7.6×10²⁰ cm⁻³ Tl-doped SiC (polytype 3C, F-43m, C-site dopant fraction 1.56%), periodic array of neutral dopants, at the undoped r2SCAN lattice, no spin-orbit coupling
functional: LAK on r2SCAN geometries
remark: not checked against measurements
calculated mean energy of the second-lowest minority-spin impurity band in the gap (above the valence band edge): 2.00 eV
calculated bottom of the second-lowest minority-spin impurity band in the gap (above the valence band edge): 1.84 eV
calculated top of the second-lowest minority-spin impurity band in the gap (above the valence band edge): 2.19 eV
filling of the second-lowest minority-spin impurity band in the gap: 50 %
share on Tl of the second-lowest minority-spin impurity band in the gap: 31 %
share on Tl's neighbors of the second-lowest minority-spin impurity band in the gap: 26 %

heavily tin-doped GaN (P63mc, 6.25% of the nitrogen replaced, 2.7×10²¹ dopant atoms/cm³), periodic array of neutral dopants, at the undoped r2SCAN lattice, no spin-orbit coupling
functional: TASK on r2SCAN geometries
remark: not checked against measurements
calculated mean energy of the second-lowest minority-spin impurity band in the gap (above the valence band edge): 1.90 eV
calculated bottom of the second-lowest minority-spin impurity band in the gap (above the valence band edge): 1.53 eV
calculated top of the second-lowest minority-spin impurity band in the gap (above the valence band edge): 3.42 eV
filling of the second-lowest minority-spin impurity band in the gap: 83 %
share on Sn of the second-lowest minority-spin impurity band in the gap: 35 %
share on Sn's neighbors of the second-lowest minority-spin impurity band in the gap: 25 %